* Au1 Ba2 Pd1 in Pmmn, (001) slab: r²SCAN work function φ 1.92 eV
* Cu: the Cu(111) surface with 1 Cl, 2 Cu and 1 S added, structure 9f0026: our DFT code (PBEsol) energy relative to the starting structure 0.43 eV
* fluorite-type LuH$_{2}$, (111) slab: PBE surface energy 0.85 J m-2
* Si: silicon with 3 B and 1 Ga added, and 3 Si removed, in charge state −1, structure 927dc1: our DFT code (PBEsol) energy relative to the starting structure 0.01 eV
* Cu1 K2 Nb1 Se4 in Fddd, H interstitial: the study of a defect (r²SCAN+rVV10, against HSE06's band edges) defect formation energy for a midgap Fermi level, minimized over the allowed atomic chemical potentials 1.95 eV, H⁺ interstitial formation energy at the valence band edge 1.11 eV
* crystal of GaSb with magnesium doping of 10^19.35 per cm³, thermally annealed at 450 °C following 625 °C growth at anion share 1 under hydrogen at 10^−2 bar: VASP (PBEsol) (remark: in holes, at the solubility limit) log₁₀(doping limit/cm⁻³) 20.02
* O5 Ta1 V1 in P2$_{1}$/c, H interstitial: r²SCAN+rVV10, against HSE06's band edges interstitial hydrogen donor depth E$_{C}$ − E$_{D}$ 0.45 eV, energy separation between the deepest defect level and the nearest band edge 0.45 eV
* Au2 Cs1 Sn2 in I4/mmm, (001) slab: r²SCAN work function φ 1.83 eV
* As1 Ni1 Sb1 in Pca2$_{1}$: r²SCAN ΔE$_{f}$ -0.19 eV atom⁻¹
* Cu4 Na2 S3 in C2/m: r²SCAN ΔE$_{f}$ -0.62 eV atom⁻¹
* HfO2: polar orthorhombic HfO2 with 1 F, 1 Si and 1 H added, and 1 Hf removed, in charge state +2, structure d10086: our DFT code (PBEsol) energy relative to the starting structure -1.08 eV
* Al$_{3}$InP$_{4}$ (thickness 3 um, dopant conc. 1E+15 cm-3): VASP (PBE) reverse breakdown voltage V$_{BR}$ 162 V, E$_{th}$ for electron-initiated impact ionization 2.89 eV, electron drift speed at breakdown 0.703 10⁷ cm/s
* crystal of WSe$_{2}$ with niobium doping of 10^20.7 per cm³, thermally annealed at 675 °C following 1100 °C growth at anion share 0.5 under hydrogen at 10^−4 bar: HSE06 with PBEsol spin-orbit shift acceptor ionization energy 0.139 eV
* SnO$_{2}$ grown in a hydrogen ambient (10^0 bar, 700 °C, anion share 0.9) with Ga at a doping level of 10^18 cm⁻³: VASP (PBEsol with hybrid band edges) (remark: hydrogen from H2 or its compound with the anion, whichever gives it the lower chemical potential) acceptor ionization energy 0.708 eV
* dilute solid solution of thallium in rhodium at 770 °C: our DFT code (LDA) exchange activation energy 0.737 eV, attempt frequency ν$_{0}$ 2.43 THz, activation energy of diffusion of the solute 3.44 eV, log₁₀[D$_{solute}$/(cm² s⁻¹)] -18.48
* F1 Rh1 Se1 in C2/m: r²SCAN+rVV10 ΔE$_{f}$ -1.11 eV atom⁻¹